Calculated properties

Within rVV10, trigonal Sn3S2Se2Te2 (P3m1, #156) (on the lattice of Pt3S2Se2Te2) is found to have a frequency of the lowest Γ-point optical mode (negative values denote imaginary frequencies) of 38.86 1/cm.
cubic HfCuSn (F-43m, #216) was studied in DFT-PBEsol, where its ΘD (elastic) equals 294.1 K.
Within DFT-PBEsol, orthorhombic Li4Be4AsP3 (Imm2, #44) is found to have a V/N of 14.0 Å³ per atom.
Within DFT-r2SCAN, Cu3Ge (Pm-3m) is found to have an electronic DOS in a window of about ±0.2 eV centered on the Fermi energy of 0.301 states/eV per atom, an average vF of 10.25 10⁵ m/s, an arithmetic mean of the Voigt and Reuss shear moduli of 50.03 GPa, a Hill-averaged Young's modulus of 134.3 GPa, an elastic modulus C11 of 193.2 GPa and an elastic modulus C12 of 116.7 GPa.
Within DFT-PBEsol, rhombohedral Al7As4Sb3 (R3m, #160) (on the lattice of Al7P4Sb3) (remark: without LO-TO splitting) is found to have a highest optical phonon frequency at Γ of 398 1/cm.
MgCd4S2Se3 (R3m) (on the lattice of MgZn4S2Se3) was studied in DFT-r2SCAN (remark: without LO-TO splitting), where its highest optical phonon frequency at Γ equals 433 1/cm.
cubic MgScPdIn (F-43m, #216) was studied in PET-MAD-S 1.6 (machine-learned potential), where its arithmetic mean of the Voigt and Reuss shear moduli equals 32.12 GPa, its Hill-averaged Young's modulus equals 84.84 GPa, its elastic modulus C11 equals 100.2 GPa, its elastic modulus C12 equals 68.13 GPa, its elastic modulus C44 equals 51.04 GPa and its VRH Poisson's ratio equals 0.321.
Within DFT-PBEsol, tetragonal LuAu2GaS4 (I-4, #82) (remark: without LO-TO splitting) is found to have a highest optical phonon frequency at Γ of 345 1/cm.
tetragonal SrCaF4 (P4/nmm, #129) (2 + 2 superlattice) was studied in PET-OMAD-S (machine-learned potential), where its V/N equals 14.6 Å³ per atom.
Rb5LiO6 (Imm2) was studied in DFT-PBEsol, where its mean clamped-ion dielectric constant equals 2.684 and its isotropically averaged refractive index n(λ → ∞) equals 1.638.
monoclinic LaAlPAs (Cm, #8) was studied in DFT-PBEsol (remark: without LO-TO splitting), where its highest optical phonon frequency at Γ equals 444 1/cm.
Within DFT-PBEsol, tetragonal IrO2 (P42/mnm, #136) (+1.5% uniaxial strain along [001]) is found to have an electronic DOS in a window of about ±0.2 eV centered on the Fermi energy of 0.470 states/eV per atom, a ħω_p (directional average) of 3.924 eV, an intraband plasma frequency ωp (E ∥ ab) of 4.206 eV, an intraband plasma frequency ωp (E ∥ c) of 3.291 eV, a directionally averaged resistivity–mean free path product of 11.91 10⁻¹⁶ Ω m² and an in-plane ρ0 × λ (⊥ c) of 10.79 10⁻¹⁶ Ω m².
monoclinic HfSnSe2Te2 (C2/m, #12) (+2% biaxial strain in the (100) plane, other dimensions held) was studied in HSE06+D3(BJ), where its electronic DOS in a window of about ±0.2 eV centered on the Fermi energy equals 0.292 states/eV per atom, its E_strain equals 7.941 meV/atom and its mean in-plane stress (negative in compression) equals 2.234 GPa.
hexagonal Sr2Ag2PAs (P-6m2, #187) was studied in optB86b-vdW, where its theoretical energy gap equals 0.00 eV.
rhombohedral Ir2PtAl4 (R-3m, #166) was studied in HSEsol, where its electronic DOS in a window of about ±0.2 eV centered on the Fermi energy equals 0.189 states/eV per atom.
Within DFT-HSE06, Pt2InSn (P4/mmm) (remark: without LO-TO splitting) is found to have a highest optical phonon frequency at Γ of 156 1/cm.
Within DFT-HSE06, trigonal PbHgSnS3 (P3m1, #156) (remark: doubtful: it includes the strain energy of another functional's geometry) is found to have a formation enthalpy of -0.28 eV atom⁻¹.
Within DFT-PBEsol, WTi2C2Si (P63/mmc) is found to have a bulk elastic modulus of 222 GPa.
Within DFT-PBEsol, orthorhombic ScTaO4 (Pnc2, #30) is found to have an electron effective mass of 1.38 m0.
trigonal Mg3Sb2 (P-3m1, #164) (+1% uniaxial strain along [0001]) was studied in PBE0, where its theoretical energy gap equals 1.23 eV. In the lab, unstrained Mg3Sb2 (α, P-3m1) shows a band gap of 0.82 eV (298 K).
Within DFT-r2SCAN, monoclinic In2AlP2As (Cm, #8) is found to have a V/N of 24.7 Å³ per atom.
Within DFT-HSE06, Fe2As (P4/nmm) is found to have a net magnetic moment μ of 2.08 μB per atom.
Within DFT-PBEsol, tetragonal ScZr2 (I4/mmm, #139) is found to have an electronic DOS in a window of about ±0.2 eV centered on the Fermi energy of 1.513 states/eV per atom, an arithmetic mean of the Voigt and Reuss shear moduli of 27.75 GPa, a Hill-averaged Young's modulus of 74.58 GPa, an elastic modulus C11 of 125.6 GPa, an elastic modulus C12 of 43.66 GPa and an elastic modulus C13 of 68.69 GPa.
orthorhombic TiMoAl4 (Amm2, #38) was studied in DFT-HSE06, where its electronic DOS in a window of about ±0.2 eV centered on the Fermi energy equals 0.291 states/eV per atom.